First-principles data

When orthorhombic SrEuNb$_{4}$O$_{12}$ (Amm2) is calculated with r²SCAN, the closest Nb–O contact distance is 1.89 angstrom, the closest Eu–O contact distance is 2.47 angstrom and the closest Sr–O contact distance is 2.54 angstrom.
When triclinic C$_{8}$H$_{24}$N$_{6}$NiO$_{4}$ (P$\bar{1}$) is calculated with r²SCAN+rVV10, the closest N–H contact distance is 1.02 angstrom, the closest H–C contact distance is 1.09 angstrom, the closest N–O contact distance is 1.25 angstrom and the closest N–Ni contact distance is 2.07 angstrom.
We ran r²SCAN+rVV10 on monoclinic Na$_{3}$Nd$_{2}$HoSe$_{6}$ (C2/m) and found that its closest Ho–Se contact distance is 2.86 angstrom, its closest Nd–Se contact distance is 2.95 angstrom and its closest Na–Se contact distance is 2.99 angstrom.
We ran r²SCAN+rVV10 on PbGdAgTe3 (P21/m) and found that its closest Ag–Te contact distance is 2.82 angstrom, its closest Gd–Te contact distance is 3.07 angstrom and its closest Pb–Te contact distance is 3.29 angstrom.
When Sr2MgPd4Al3 (P-4m2) is calculated with r²SCAN, the closest Pd–Al contact distance is 2.52 angstrom, the closest Mg–Pd contact distance is 2.64 angstrom and the closest Sr–Pd contact distance is 3.33 angstrom.
When rhombohedral zinc metal (R$\bar{3}$m) is calculated with r²SCAN, the Zn–Zn nearest-neighbor distance is 2.59 angstrom.
When rhombohedral CaHf$_{4}$Se$_{8}$ (R$\bar{3}$m) is calculated with r²SCAN+rVV10, the closest Hf–Se contact distance is 2.65 angstrom and the closest Ca–Se contact distance is 2.85 angstrom.
We ran r²SCAN on trigonal YTiNbO$_{6}$ (P$\bar{3}$1c) and found that its closest Ti–O contact distance is 1.96 angstrom, its closest Nb–O contact distance is 1.98 angstrom and its closest Y–O contact distance is 2.30 angstrom.
We ran r²SCAN on Na2Cr2TiS6 (C2/m) and found that its closest Cr–S contact distance is 2.42 angstrom, its closest Ti–S contact distance is 2.44 angstrom and its closest Na–S contact distance is 2.83 angstrom.
When monoclinic BaGaAlO$_{4}$ (C2) is calculated with r²SCAN, the closest Al–O contact distance is 1.75 angstrom, the closest Ga–O contact distance is 1.82 angstrom and the closest Ba–O contact distance is 2.66 angstrom.
We ran r²SCAN+rVV10 on triclinic C$_{45}$H$_{27}$EuO$_{6}$ (P1) and found that its closest H–C contact distance is 1.08 angstrom, its closest C–O contact distance is 1.25 angstrom, its C–C nearest-neighbor distance is 1.36 angstrom and its closest Eu–O contact distance is 2.41 angstrom.
We ran r²SCAN on Cs4AmO5 (I4) and found that its closest Am–O contact distance is 1.99 angstrom and its closest Cs–O contact distance is 2.91 angstrom.